First-principles data

Nb2WMoS8 (space group P-6m2) | LDA (remark: doubtful) | density of states within about 0.4 eV of the Fermi level 0.360 states/eV per atom